Simulation summary

Ba2ZrTiO6 in P4mm, As substituting for O (next to 1 Ti), 1 in 24 | GGA-PBEsol | total spin magnetic moment of the cell: 1 Bohr magnetons | maximum local spin moment: 0.291 Bohr magnetons
cotunnite SrF₂ | GGA-PBEsol | length of lattice vector a: 6.258 angstrom | unit-cell parameter b: 3.770 angstrom | cell parameter along the c axis: 7.393 angstrom
GeSe, Br replacing Se in a sheet, 1-in-18 replacement | GGA-PBE | length of lattice vector a: 3.945 angstrom | unit-cell parameter b: 4.332 angstrom | thickness d from the bottommost to the topmost atom: 2.739 angstrom | average distance from the dopant site to its 3 nearest neighbors: 2.923 angstrom | relative change in area per atom: 1.223 %
Al₂NP in P3m1, (112̄0)-oriented surface, 5.2 Å thin film | GGA-PBEsol | EA: 4.01 eV
LaFe₂P₂, (101)-oriented film, thickness t ≈ 7 Å (ordered-cell indices), Bi substitution at the outermost P sites | GGA-PBEsol | ⟨dNN⟩: 2.418 angstrom | thickness d from the bottommost to the topmost atom: 7.462 angstrom | nearest-neighbour separation between a substitutional atom and the host film: 2.593 angstrom
Ga₅AlN₆ in Cm, neutral N vacancy (site 1 of 6), 36 atoms per supercell | DFT-LDA (remark: doubtful) | total spin magnetic moment of the cell: 0.464 Bohr magnetons | maximum local spin moment: 0.137 Bohr magnetons
Li₂CdCl₄ in Fd3̄m | HSE06+D3(BJ) | computed band gap Eg: 5.22 eV
MnP-type PtSi, (100)-oriented surface, 5.6 Å thin film | GGA-PBEsol | average DOS within approximately ±0.2 eV of the Fermi level: 0.573 states/eV per atom
Ru2PAs in Pmn21 | SevenNet-0 (machine-learned potential) | frequency of the lowest Γ-point optical mode (negative values denote imaginary frequencies): 60.50 cm-1
HfPtSi in Pnma, neutral Pt vacancy, 24-atom supercell, referenced to the pure elements | GGA-PBE (remark: doubtful: it includes the strain energy of another functional's geometry) | formation enthalpy: 2.68 eV
Ga₂AlP₃ in I4̄m2, (100)-oriented surface, 5.8 Å thin film | GGA-PBEsol | computed band gap Eg: 0.34 eV
dhcp Co, (0001)-oriented surface, 13.9 Å thin film | r²SCAN | average DOS within approximately ±0.2 eV of the Fermi level: 0.697 states/eV per atom | spin polarisation of the electronic states near the Fermi level: -64.47 % | maximum local spin moment: 1.852 Bohr magnetons